First-principles data

| Formula | Space group | Method | Remark | Electron effective mass [m₀] |
|---|---|---|---|---|
| TiAgLiMgSe₄ | #82 | SOGGA | - | 0.78 |
| Tl2MnCl5Br | I4mm | SCAN+rVV10 | - | 0.84 |
| GaAlSb2 | I-42d | DFT (LDA) | - | 0.14 |
| ordered Mg₀.₅Hg₀.₅SiP₂ | #82 | WC | - | 0.31 |
| ordered BeCdSe₀.₅Te₁.₅ | #42 | optPBE-vdW | - | 0.13 |
| ordered CdSi₀.₅Ge₀.₅P₀.₅Sb₀.₅As | #1 | DFT-r2SCAN | - | 0.06 |
| Al₄In₂Se₅S | #8 | rVV10 | - | 0.27 |
| gold strontium tin chloride (Au₂SrSnCl₆) | #148 | DFT-PBEsol | - | 0.57 |
| Ga3AlN2P2 | Amm2 | DFT-HSE06 | - | 0.15 |
| KLiSSe₄ | #82 | MS-B86bl | - | 6.72 |
| hafnium tin platinum sulfide (Hf₂Sn₂PtS₁₀) | #164 | r2SCAN+rVV10 | - | 0.53 |
| ordered MgGeP₀.₅As₁.₅ | #5 | LMBJ | - | 0.17 |
| Cs2CdGeS4 | I-4 | DFT-r2SCAN | - | 0.48 |
| InMg₂KSe₂S₂ | #42 | DFT-PBEsol | - | 0.22 |
| Sr5Se4Te | I4/m | BEEF-vdW | doubtful | 0.41 |
| vacancy-ordered double perovskite cesium hexachlorotellurate | - | DFT-PBEsol | - | 0.61 |
| ordered In₀.₅Ga₀.₅Se₀.₅S₀.₅ | #6 | HISS | - | 0.39 |
| potassium mercury lead oxide (K₂HgPbO₄) | #10 | DFT-r2SCAN | - | 0.35 |
| AlSnTe3 | P-31m | r2SCAN+rVV10 | doubtful | 0.11 |
| MgSr₂SbAs | #36 | AK13 | - | 0.41 |
| niobium rhenium sulfide (Nb₃ReS₈) | #160 | r2SCAN+D3(BJ) | - | 1.43 |
| ordered BeSn₀.₅Si₀.₅P₂ | #82 | SG4 | - | 0.32 |
| MgHgBeS3 | Imm2 | DFT-r2SCAN | - | 0.24 |
| ordered Rb₀.₂₅K₀.₇₅IBr₀.₅Cl₀.₅ | #1 | MGGAC | doubtful | 1.09 |